Calculated properties

substitutional Mn (for Al) at the Al<sub>3</sub>Sc/wurtzite-AlN (111)/(000-1) coincidence interface, AlN N-terminated, area per solute 1.16 nm², supercell with 4:13 surface cells, rotation angle 13.9°, in-plane strains in AlN of 3.2% and 3.2%
functional: RPBE
remark: the same calculation in r2SCAN missed its lab check; an idealized interface, with no sites tried inside the AlN; the conductor would break within itself first; the fracture surfaces are metastable
effect of solute on work of separation, per solute atom, Rice-Wang (positive = cohesion-enhancing, negative = embrittling), Al<sub>3</sub>Sc-side fracture surface carrying the solute: 0.35 eV

Pt at the Σ13 (431)[-111] symmetric tilt grain boundary in bcc Mo, one solute atom per 1.01 nm²
functional: PBEsol
remark: only its sign in r2SCAN was checked against measurements
Rice-Wang change in cleavage work per impurity atom (negative when embrittling), impurity at its minimum-energy site on either cleaved surface: -0.53 eV

Mn substituting for Sc at the coincidence interface of Al3Sc(111) with Ti(0001), one solute atom per 0.87 nm², matched at 1:4 surface cells, rotated by 0°, Ti strained by -1.6% and -1.6%
functional: RPBE
remark: the same calculation in r2SCAN missed its lab check; an idealized interface, with no sites tried inside the Ti; the conductor would break within itself first
free-surface minus interface segregation energy per solute atom (Rice-Wang, negative = embrittling), with the solute on the Ti fracture surface: 2.12 eV

Ta-for-Si substitution at the Σ5 (310)[001] STGB of fluorite CoSi<sub>2</sub>, area per solute atom of 0.89 nm²
functional: r²SCAN
remark: not checked against measurements; the fracture surfaces are metastable; the host has moments that may be an artifact
change in ideal work of separation per segregant atom, Rice-Wang thermodynamic model, segregant remaining at its as-fractured site (negative if embrittling): 0.86 eV
change in work of separation per area, solute retained at the site exposed by cleavage: 0.15 J/m²
energy to transfer the solute from a substitutional site in bulk CoSi<sub>2</sub> to the free-surface site where cleavage leaves it: -0.44 eV

Cu substituting for Si at the Σ5 (210)[001] symmetric tilt grain boundary in fluorite NiSi2, one solute atom per 1.30 nm²
functional: RPBE
remark: not checked against measurements; the fracture surfaces are metastable; a lower, rearranged form isn't counted; the cut leaves faces that lie above the crystal's plain ones
Rice-Wang change in cleavage work per impurity atom (negative when embrittling), impurity at its minimum-energy site on either cleaved surface: 0.29 eV

Si substituting for Cu at the coincidence interface of Al-terminated θ-CuAl2(001) with Ti(0001), Γ = 1/1.08 atoms/nm², 3:15 interface supercell, twisted by 15°, Ti lattice strained 0.1% and -3.6%
functional: r²SCAN
remark: this method missed its lab check; an idealized interface, with no sites tried inside the Ti; the partner has distorted; the host has moments that may be an artifact; the interface was relaxed in a higher electronic state; the conductor would break within itself first; the fracture surfaces are metastable
effect of solute on work of separation, per solute atom, Rice-Wang (positive = cohesion-enhancing, negative = embrittling), CuAl<sub>2</sub>-side fracture surface carrying the solute: 1.20 eV
change in work of separation per unit area, solute on the CuAl<sub>2</sub> fracture surface: 0.18 J/m²

Al-site Ti at the commensurate Al<sub>3</sub>Sc(111)/TiN(111) heterointerface, N-terminated on the TiN side, area per solute 0.87 nm², supercell with 1:4 surface cells, rotation angle 0°, in-plane strains in TiN of -3.4% and -3.4%
functional: RPBE
remark: the same calculation in r2SCAN missed its lab check; an idealized interface, with no sites tried inside the TiN; the conductor would break within itself first
effect of solute on work of separation, per solute atom, Rice-Wang (positive = cohesion-enhancing, negative = embrittling), TiN-side fracture surface carrying the solute: -1.96 eV

Ca at the coincidence interface of Cu(111) with Ru(0001), one solute atom per 0.72 nm², matched at 13:12 surface cells, rotated by 16.1°, Ru strained by -2.7% and -2.7%
functional: PBEsol
remark: the same calculation in r2SCAN missed its lab check; an idealized interface, with no sites tried inside the Ru; the conductor would break within itself first
free-surface minus interface segregation energy per solute atom (Rice-Wang, negative = embrittling), with the solute on the Cu fracture surface: -1.88 eV

Na at the coincidence interface of Cu(111) with bcc Ta(110), one solute atom per 0.78 nm², matched at 14:10 surface cells, rotated by 10.2°, Ta strained by 3.1% and -2.7%
functional: PBEsol
remark: the same calculation in r2SCAN missed its lab check; an idealized interface, with no sites tried inside the Ta; the conductor would break within itself first
free-surface minus interface segregation energy per solute atom (Rice-Wang, negative = embrittling), with the solute on the Ta fracture surface: -2.47 eV

Cl at the Mo(110)/bilayer graphene coincidence interface, 1 solute per 1.12 nm², 16:22 surface-cell coincidence, twist 6.2°, graphene strain -0.1% and -2.6%
functional: RPBE+D4
remark: the same calculation in r2SCAN missed its lab check; an idealized interface, with no sites tried inside the graphene; a lower, rearranged form isn't counted; its dispersion energy is unsure; its electronic state is unsure
change in work of separation per solute atom (Rice-Wang model, solute left on the graphene surface, negative for embrittlement): 0.61 eV

Ru at the coincidence-site interface formed by joining Rh(111) to Ti(0001), Γ = 1/1.00 atoms/nm², 16:13 interface supercell, twisted by 13.9°, Ti lattice strained 1.6% and 1.6%
functional: RPBE
remark: the same calculation in r2SCAN missed its lab check; an idealized interface, with no sites tried inside the Ti; a lower structure may exist; the conductor would break within itself first
free-surface minus interface segregation energy per solute atom (Rice-Wang, negative = embrittling), with the solute on the Rh fracture surface: -0.21 eV

carbon at the coincidence-lattice interface of iridium (111) with the nitrogen-terminated (111) face of TiN, area per solute 1.02 nm², supercell with 16:13 surface cells, rotation angle 13.9°, in-plane strains in TiN of 0.8% and 0.8%
functional: PBEsol
remark: the same calculation in r2SCAN missed its lab check; an idealized interface, with no sites tried inside the TiN
free-surface minus interface segregation energy per solute atom (Rice-Wang, negative = embrittling), with the solute on the Ir fracture surface: -0.50 eV